- amorphous Al2O3 surface with an OH density of 7.2 nm⁻², reaction [C4H10O3P]* + Mo(PhEt)2 → [C4H10O3P]Mo(PhEt)* + PhEt (Mo(PhEt)2 = bis(ethylbenzene)molybdenum) at a full inhibitor layer of butylphosphonic acid (bound by BuPO3H2 + OH* → PC4H10O3* + H2O; 5.4 per nm²), A = 1.11 nm² per cell: r²SCAN+rVV10 (remark: not checked against measurements; from a constrained structure, not a true saddle; one patch of a glass that a learned potential made; the constraint may raise the top; the reference layer relaxed to a lower form; the slab has a lower form) transition-state energy relative to the separated reactants 3.16 eV
- gallium nitride (GaN), Co at an interstitial site, charge +1, spin 1, about C3v symmetry, nucleus: Ga with 4 N at 1.94 to 1.95 Å, 4.06 Å from the atom with the most spin, mean of 3 alike: HSE06 (remark: the isotropic part lacks core polarization) principal value of A(⁶⁹Ga) closest to zero 40.6 MHz, intermediate-magnitude principal value of the ⁶⁹Ga hyperfine tensor 40.6 MHz, principal value of A(⁶⁹Ga) with the greatest magnitude 47.7 MHz
- gas-phase reaction AlMe2(OEt) → AlMe(OEt) + Me: PBE0-D3(BJ) Al-C bond distance to the departing ligand in the reactant complex 1.952 Å, Σ(Wiberg-Mayer bond orders) to the leaving ligand 0.81, relaxed stretching force constant of the bond being broken 229 N/m, q_Bader(leaving ligand) in the reactant -0.76 e, De (frozen fragment geometries) 385 kJ mol⁻¹
- the (210) twin boundary in monoclinic HfO2: PBEsol (remark: from thin grains and few k-points, so it can be tenths of an eV off; the two grains' band edges are offset, which narrows the gap; a lower structure may exist) calculated band-gap energy 3.76 eV
- a-In–Ga–Zn–O with cation ratio In:Ga:Zn = 2:1:1, Ga atom (bonded to 6 O; 3.79 Å from the defect) at interstitial H (charge +1; as a hydroxyl; nearest metals Zn at 2.2 Å, Ga at 2.4 Å, Zn at 2.4 Å, In at 2.6 Å and In at 2.8 Å): HSE06 on r²SCAN geometries (remark: such values missed their lab check; a learned potential made the glass) ⁷¹Ga QCC (C_Q) 9.1 MHz
- gas-phase reaction MnCp(CO)2(SMe2) → MnCp(CO)2 + Me2S: CCSD(T)//PBE0-D3(BJ) (remark: a ground state's spin is unsure) BDE at 298 K 166.7 kJ mol⁻¹
- reaction (Cp)* → cyclo[CCHCHCHCH]* + H* on Si-terminated CoSi2(111) precovered with 2.0 Co(Cp) per nm², in-plane cell area 1.49 nm²: harmonic transition-state theory on optB88-vdW//rev-vdW-DF2 (remark: the same calculation in rev-vdW-DF2 missed its lab check on clean surfaces' barriers) log10 of the forward rate constant in s⁻¹ at 200 °C 7.7, log10 of the forward rate constant in s⁻¹ at 300 °C 8.7, log10 of the forward rate constant in s⁻¹ at 400 °C 9.3, log10 of the site-normalized backward rate constant in s⁻¹ at unit coverages, 300 °C 7.1
- SiFN(CH3)2(a) → N(CH3)2(a) + SiF(a) on the Si-terminated (111) surface of TiSi2 with the C54 structure: RPBE//rev-vdW-DF2 (remark: not checked against measurements) ΔEr (each adsorbed species calculated separately) 0.35 eV
- the gas-phase ligand exchange SiF4 + Zn(C2H5)2 → SiF3CH2CH3 + Zn(C2H5)F: r²SCAN-D4//ωB97X-D3(BJ) (remark: not checked against measurements) enthalpy of reaction at 298 K 10.5 kJ mol⁻¹
- silicon-rich hydrogenated amorphous silicon nitride (SiN:H) with 13% H (modelled as Si52N56H16), reaction Si-Si + HF → Si-F + H-Si of one molecule with one Si-Si bond, at one 2.33 Å bond picked as typical, with the attacked Si bonded to 3 N and 1 Si, and the leaving Si to 2 N and 2 Si at angles of 102°, 111° and 134° to the bond: r²SCAN+rVV10 (remark: the glass is a bond-switching model; other bonds change too) ZPE correction to the TS energy (relative to the gas-phase molecule and the empty glass) -0.03 eV
- Si:C (Fd-3m, [C] = 3.9×10²⁰ cm⁻³, 0.781% of Si sites), periodically repeated neutral dopants, lattice constants fixed at the undoped r2SCAN values: r²SCAN (remark: not checked against measurements) calculated energy gap change attributable purely to doping-induced lattice strain -0.016 eV
- low-density a-InGaZnO4 (ρ = 4.75 g/cm³), O atom (bonded to 2 In, 1 Ga and 1 Zn at 1.87 to 2.30 Å), quenched structure 2, no defects: r²SCAN with semicore states (remark: such values missed their lab check; a learned potential made the glass) C_Q(¹⁷O) -2.32 MHz
- gas-phase electron–TeCl2 collision process yielding the TeCl⁺ fragment ion, a neutral Cl atom and 2 free electrons: CCSD(T)//ωB97X-D3(BJ) (remark: not checked against measurements) thermochemical reaction threshold ΔE(0 K) 11.35 eV
- amorphous Si3N4 with 4.3 NH2 and 4.3 NH per nm², reaction RuO4 → RuO4* (in which the surface's Si-N bond parts) at a full inhibitor layer of CF3COOH (bound by CF3COOH + NH2* → C2O2F3* + NH3; 3.4 per nm²), 1.16 nm² cell, gas at 10 Pa: transition-state theory on HSE06-D3(BJ)//r²SCAN+rVV10 (remark: not checked against measurements; from a constrained structure, not a true saddle; its edge-sharing tetrahedra may be unusually reactive; one patch of a glass that a learned potential made; the final products' energy is unknown; the slab has a lower form; with estimated vibrations) log10 of the net rate per site in s⁻¹ at 150 °C, ignoring competing reactions -30.7, log10 of the net rate per site in s⁻¹ at 250 °C, ignoring competing reactions -24.7, log10 of the net rate per site in s⁻¹ at 350 °C, ignoring competing reactions -20.6
- gas-phase reaction Ru(vtms)(CO)4 → Ru(vtms)(CO)3 + CO, vtms: vinyltrimethylsilane: a collision-limit estimate on CCSD(T)//PBE0-D3(BJ) (remark: not checked against measurements) upper-bound log10 k(p→∞) at 200 °C, with k in s⁻¹ 4.6, upper-bound log10 k(p→∞) at 300 °C, with k in s⁻¹ 6.8, upper-bound log10 k(p→∞) at 400 °C, with k in s⁻¹ 8.4
- Cu2O(100) slab with 5.6 bridge-bonded OH per nm² (native Cu oxide model), tricarbonyl(trimethylenemethane)ruthenium adsorbed on a full inhibitor layer of acetic acid (bound by AcOH + OH* → C2H3O2* + H2O; 5.6 per nm²), A = 1.43 nm² per cell: transition-state theory on optB88-vdW//r²SCAN+rVV10 (remark: not checked against measurements; with estimated vibrations) log10(k_des/s⁻¹) for molecular desorption at 150 °C 12.1
- gas-phase dissociative electron attachment e⁻ + dmamp → (CH3)2NCH2C(CH3)2⁻ + O, parent molecule: 1-dimethylamino-2-methyl-2-propoxyl radical: CCSD(T)//ωB97X-D3(BJ) (remark: not checked against measurements) thermochemical reaction threshold ΔE(0 K) 3.66 eV
- α-quartz silica, substitutional Mg impurity at the Si site next to a substitutional As impurity at the Si site, charge -1, atom: O with 1 As at 1.62 Å and 1 Mg at 1.99 Å, 1.6 Å from the defect: HSE06 ΔSCF on r²SCAN geometries (remark: such values missed their lab check) binding-energy shift of the O 1s photoemission peak from its position in the defect-free material -1.33 eV
- wurtzite GaN alloyed with Lu at 50% of the cation sites, zero stress, one Ga24Lu24N48 special quasirandom structure (SQS), single-domain: r²SCAN (remark: not checked against measurements) stress-form piezoelectric constant (e33) 2.29 C m⁻², stress-form piezoelectric constant (e31) -0.57 C m⁻², stress-form piezoelectric constant (e15) -0.18 C m⁻², e31,f piezoelectric coefficient of a substrate-clamped film -2.22 C m⁻²
- an intermediate of the gas-phase ligand exchange WH2Cp2 + AlH3 → WH3Cp + AlH2Cp, singlet, with both the old and the new bonds: ωB97X-D3(BJ) r(W–C) of the scissile bond 2.24 Å, W-C Mayer bond order (bond broken by the reaction) 2.41, r(Al–H) of the scissile bond 1.78 Å, Al-H Mayer bond order (bond broken by the reaction) 0.28, W–H separation for the bond created by the reaction 1.74 Å, Mayer bond order of the W–H bond formed in the reaction 0.66
- pristine Ru(0001), Cl atom (bonded to 3 Ru of the surface; one of 3 alike) of reacted Si2Cl6 (split into ClSi (on Ru), 3 × Cl (on Ru) and Cl2Si (on Ru)), adsorbed at a surface density of 0.99 × 10¹⁴ per cm²: PBEsol ΔSCF on r²SCAN+rVV10 geometries (remark: its lab check passed, but had no case like this; other products may be lower) Cl 2p3/2 BE (vs. EF, one-point calibration to experiment) 199.02 eV
- germanium (Ge), substitutional B impurity, ground-state configuration in each charge state: HSE06 formation energy change ΔE_form at the VBM for defect charge -1 and a -1.5% hydrostatic change in cell volume -159 meV, formation energy change ΔE_form at the VBM for defect charge -1 and a +1.5% hydrostatic change in cell volume 152 meV, change in defect formation energy at -2% biaxial strain in the (001) plane for charge state -1, with the Fermi level at the VBM -380 meV, change in defect formation energy at +2% biaxial strain in the (001) plane for charge state -1, with the Fermi level at the VBM 82 meV, ΔEf (q = -1, EF = E_VBM) at -1% strain under uniaxial stress along [110] -135 meV, ΔEf (q = -1, EF = E_VBM) at +1% strain under uniaxial stress along [110] 21 meV
- fcc Ir(111) / L12 Al3Sc(111) junction, listed bottom to top, common cell with 13:3 surface unit cells, peak strain 1.1%, successive crystals' close-packed directions rotated 16°: LAK + Landauer transport (remark: the same calculation in r2SCAN missed its lab check on sharp joins of pure metals; an idealized interface) RA 1.57 fΩ m², average probability that an electron coming from the lower Ir is reflected 80.1 %, averaged electron reflection probability from the overlying Al3Sc side 33.6 %, specific Landauer conductance (per unit area) 0.3629 ×10¹⁵ S/m²
- one Mo atom on free-standing monolayer h-BN with a single B vacancy, at 6% biaxial tension, at its adsorption site: r²SCAN+rVV10 Bader charge of Mo 1.48 e, Hirshfeld-partitioned spin magnetization on Mo 2.55 Bohr magnetons, spin moment of the whole cell (N↑ − N↓) 3 Bohr magnetons, distance of closest approach between Mo and N atoms 1.96 Å
- a-In–Ga–Zn–O with cation ratio In:Ga:Zn = 1:2:1, O atom (neighbours Ga at 1.89 Å (which has 4 O), In at 2.14 Å (6 O), In at 2.18 Å (5 O), In at 2.47 Å (6 O)), defect-free, melt-quenched sample 4, broadened by 1 eV, energy scale aligned to the experimental peak of ZnO: r²SCAN with half a core hole (remark: such values missed their lab check; a learned potential made the glass) oxygen K-edge XAS onset (0.25 Mb cross-section threshold) 531.79 eV, centroid energy of the O K-edge absorption spectrum between 528 and 548 eV 538.51 eV, E_peak (O K-edge XAS, peak 1 of 3) 533.6 eV, O K-edge NEXAFS peak energy (2nd peak out of 3) 538.1 eV, O K-edge XAS peak energy E_peak (3rd of 3) 539.7 eV
- reaction Co(iPr-dad)2(g) + SiH4(g) → CoSi(s) + 2 CH3CH(CH3)NCCHNC(CH3)CH3(g) + 4 H2(g), iPr-dad: 1,4-diisopropyl-1,4-diazabutadiene: optB88-vdW//rev-vdW-DF2 (remark: this method missed its lab check, putting depositions too far uphill) ΔE_elec of reaction 2.66 eV, Gibbs reaction energy at 200 °C, all gases at 1 bar each -0.82 eV, Gibbs reaction energy at 300 °C, all gases at 1 bar each -1.42 eV, Gibbs reaction energy at 400 °C, all gases at 1 bar each -2.03 eV
- neutral Co atom interacting with a neutral Pt atom in vacuum, lowest state found, referenced to the free atoms: scalar-relativistic ωB97M-V (remark: not checked against measurements; lacks spin-orbit coupling, which matters here) interaction energy at a separation of 1.6 Å 6.434 eV, interaction energy at a separation of 1.8 Å 0.681 eV, interaction energy at a separation of 2 Å -1.637 eV
- HCl/β-Ga2O3(010) (reconstructed, initially bare, HCl coverage 2.9 nm⁻²), surface area of 1.37 nm² per cell: HSE06//r²SCAN+rVV10 surface-modification-induced change in vacuum level relative to the electrostatic potential at the slab center 0.00 eV
- Ti/Mo(110), single adatom at a close-packed step: transition-state theory on RPBE with r²SCAN+rVV10's prefactor (remark: the same calculation in r2SCAN+rVV10 missed its lab check on barriers) jump rate per path over the step edge to the lower terrace at 25 °C 3.8e-09 s⁻¹, jump rate per path over the step edge to the lower terrace at 100 °C 6.6e-05 s⁻¹, jump rate per path over the step edge to the lower terrace at 250 °C 4.5 s⁻¹, jump rate per path over the step edge to the lower terrace at 400 °C 2200 s⁻¹
- solid Al(PMe3)Cl3, molecular solid, space group: P21/m, formula units per primitive cell: 2: rev-vdW-DF2 (remark: this method missed its lab check on differences between like compounds; this functional's sublimation energies depend on the pseudopotentials) electronic sublimation energy (no vibrational corrections) 108.5 kJ mol⁻¹, solid-to-gas enthalpy change at 298 K 103.7 kJ mol⁻¹, rigid-molecule static sublimation energy (in-crystal molecular geometry) 124.7 kJ mol⁻¹, intramolecular energy change on going from the crystal conformation to the relaxed gas-phase conformation -16.2 kJ mol⁻¹
- substitutional defect W_Mo in an unsupported 2H-MoSe2 sheet one monolayer thick: dielectric-dependent range-separated hybrid r²SCAN favoured charge state q for EF in the middle of the gap 0.00 e, single stable charge state 0.00 e
- gaseous Cr(acnac)3, acnac: 4-methylamino-3-penten-2-onato: PBE0-D3(BJ) interatomic distance between the central chromium atom and the nitrogen atom of the ligand 2.052 Å, interatomic distance between the central chromium atom and the oxygen atom of the ligand 1.951 Å, intrinsic atomic orbital partial charge on the central chromium 1.42 e, atoms-in-molecules (AIM) charge of the central Cr atom 1.86 e